Computed values

GGA-PBEsol predicts that Ca<sub>3</sub>Hf<sub>5</sub>C<sub>5</sub>O<sub>3</sub> (P4/mmm) has a formation energy per atom of -1.69 eV per atom.
r²SCAN+U predicts that MnTiO<sub>4</sub> (P2<sub>1</sub>2<sub>1</sub>2) has a max. atomic moment of 2.59 Bohr magnetons, a magnetization of 0.00 T and a FM stabilisation energy against the most favourable competing order of -3 meV per magnetic atom.
r²SCAN gives Ta<sub>4</sub>Mo<sub>3</sub>Os (010) (Pmmm) a γ<sub>surf</sub> of 3.04 J m⁻².
r²SCAN gives RbCaAgSnO<sub>4</sub> (11-2) (P2<sub>1</sub>/m) a γ<sub>surf</sub> of 0.50 J m⁻².
the study of doping limits (r²SCAN+rVV10, against HSE06's band edges) gives SnGe9 (I-4) a VBM-referenced Fermi energy at the hole-doping limit of -1.55 eV and an n-type doping limit (E<sub>CBM</sub> − E<sub>F</sub>) of -0.48 eV.
r²SCAN predicts that Na<sub>3</sub>V(SO<sub>4</sub>)<sub>3</sub> (R-3) (remark: the magnetic order is undecided) has a net magnetic moment μ of 0.11 μB per atom.
HSE gives Hf<sub>2</sub>Al<sub>4</sub>C<sub>5</sub> (R-3m) a crystallographic density D<sub>x</sub> of 6.72 g/cc and an energy relative to competing phases of 27 meV/atom.
r²SCAN gives Mn8CoPt7 (I4/mmm) a crystallographic density D<sub>x</sub> of 13.44 g/cc, a cohesive energy of the solid of 5.05 eV per atom and a total density of states (TDOS) at E<sub>F</sub> of 0.30 per eV per atom.